Calculated properties

Fe3Ni2 (space group Fmmm) | PBEsol | density 8.743 g/cm³ | mean distance to the nearest neighbour 2.401 Å | lattice constant a 3.047 Å | lattice constant b 3.758 Å | lattice constant c 18.90 Å | mean distance from the Ni site to its 8 nearest neighbours 2.408 Å